First-principles data

[PBEsol] gadolinium cobalt carbide (GdCoC) (P4_2/mmc, No. 131), Y-for-Gd substitution (YGd), 25% Y-doped: density of states within about 0.4 eV of the Fermi level = 0.731 states/eV per atom, spin polarisation near the Fermi level = 17.18 %, net spin moment of the cell = 20.25 μB, largest spin moment on one atom = 6.908 μB
[HISS] Co2PtNi2Al5 (P4mm), neutral Al vacancy (next to 8 Co), 40-atom cell: density of states within about 0.4 eV of the Fermi level = 0.204 states/eV per atom
[HSE06] ordered Ta0.25Nb0.75Ni4Al (P-43m, No. 215): density of states within about 0.4 eV of the Fermi level = 0.624 states/eV per atom
[r2SCAN] hafnium tantalum niobium carbide (Hf3TaNb2C6) (C2/m, No. 12): density of states within about 0.4 eV of the Fermi level = 0.284 states/eV per atom
[r2SCAN] W2Ru3Ir3 intermetallic (Pm, No. 6), neutral W antisite on the Ir site (WIr) (site 1 of 3), 32-site supercell: density of states within about 0.4 eV of the Fermi level = 0.582 states/eV per atom
[HSE06] fluorite-type cobalt disilicide, Cd-for-Si substitution (CdSi), 25% Cd-doped: density of states within about 0.4 eV of the Fermi level = 0.418 states/eV per atom
[r2SCAN] Cu12As4PS15 (Cm, No. 8): density of states within about 0.4 eV of the Fermi level = 0.254 states/eV per atom
[PBEsol] niobium tungsten molybdenum silicide (NbWMo2Si8) (I4/mmm, No. 139): density of states within about 0.4 eV of the Fermi level = 0.233 states/eV per atom
[PBEsol+U+SOC] gadolinium aluminum silicide (GdAl2Si2) (P-3m1, No. 164): density of states within about 0.4 eV of the Fermi level = 0.315 states/eV per atom, largest spin moment on one atom = 6.888 μB, largest orbital moment on one atom, in size = 0.001 μB
[r2SCAN] SrCaCuGe2Si (Fmmm, No. 69), neutral vacancy on the Sr sublattice (VSr), 24-site supercell: density of states within about 0.4 eV of the Fermi level = 0.297 states/eV per atom
[r2SCAN] barium chromium sulfide (BaCrS3) (P6_3/mmc, No. 194): density of states within about 0.4 eV of the Fermi level = 0.662 states/eV per atom, spin polarisation near the Fermi level = 63.47 %, largest spin moment on one atom = 2.320 μB
[r2SCAN+D3(BJ)] Pt5SSe8Te (P3m1): density of states within about 0.4 eV of the Fermi level = 0.246 states/eV per atom
[PBEsol] strontium platinum gallium silicide (Sr2Pt4Ga3Si) (C222, No. 21): density of states within about 0.4 eV of the Fermi level = 0.447 states/eV per atom
[HSEsol] CrRh2Ni5 intermetallic (Pbam, No. 55): density of states within about 0.4 eV of the Fermi level = 0.810 states/eV per atom
[r2SCAN] Y2Pd3CuGa4 intermetallic (P-4m2, No. 115), neutral vacancy on the Pd sublattice (VPd) (5-fold site), 30-site supercell: density of states within about 0.4 eV of the Fermi level = 0.533 states/eV per atom
[LDA] CdSn2Se2S (I4/mmm, No. 139): density of states within about 0.4 eV of the Fermi level = 0.100 states/eV per atom
[BEEF-vdW] AuCu intermetallic (Pm-3m, No. 221), Cd-for-Au substitution (CdAu), sublattice concentration 1/16: density of states within about 0.4 eV of the Fermi level = 0.295 states/eV per atom
[optB88-vdW] MnAu2Al intermetallic (P6_3/mmc, No. 194), neutral O interstitial (O(i)), 32-site supercell: density of states within about 0.4 eV of the Fermi level = 0.359 states/eV per atom, spin polarisation near the Fermi level = -11.80 %, largest spin moment on one atom = 4.050 μB
[OFR2] A15 Nb3Al (Pm-3n), Ir substituting for Al, 1 in 8: density of states within about 0.4 eV of the Fermi level = 1.131 states/eV per atom
[HSE06] lanthanum copper palladium antimonide (LaCuPdSb2) (Cmme, No. 67), Si-for-Sb substitution (SiSb) (4-fold site), sublattice concentration 1/12: density of states within about 0.4 eV of the Fermi level = 0.315 states/eV per atom
[HSE06] Ba2YFe3O8 (P4/mmm), F substituting for O (site 3 of 3), 12.5% F (remark: not the ground state): density of states within about 0.4 eV of the Fermi level = 0.004 states/eV per atom, net spin moment of the cell = 14 μB, largest spin moment on one atom = 4.149 μB
[HSEsol] HfZn3Al2Ga intermetallic (C2/m, No. 12): density of states within about 0.4 eV of the Fermi level = 0.236 states/eV per atom, shear modulus (Hill average) = 57.96 GPa, Young's modulus (Hill average) = 143.0 GPa, energy of mixing from HfZn3Ga3 and HfZn3Al3 in the R-3m structure = -4.989 meV/atom, Poisson's ratio (Hill average) = 0.234, longitudinal speed of sound in a polycrystal = 4.998 km/s
[vdW-DF-C09] ordered Hf0.75Zr0.25Re2 (P3m1, No. 156): density of states within about 0.4 eV of the Fermi level = 0.885 states/eV per atom
[rev-vdW-DF2] ordered Ba0.875Ca0.125 (Fm-3m, No. 225), neutral Ba antisite on the Ca site (BaCa), 32-site supercell: density of states within about 0.4 eV of the Fermi level = 1.559 states/eV per atom